Calculated properties

compound; symmetry; system; functional; result
Hf₂Si₃C₅; P3m1; (112̄0) in-plane biaxial strain of +1%; HSE06@PBE; calculated band gap 1.9 eV
KNi₂PBr; I4mm; under 4 GPa; DFT (PBE); density of states within about 0.2 eV of the Fermi level 0.679 states/eV per atom
CuSn₄; Ccce; (001) in-plane biaxial strain of -1%; CHGNet 0.3.0 (machine-learned potential); "energy relative to the unstrained cell 0.314 meV/atom; mean in-plane stress, positive in tension -0.260 GPa"
Mn₂V₄Si₃Ge₂; Ibam; -; DFT (PBE); formation energy -0.4 eV/atom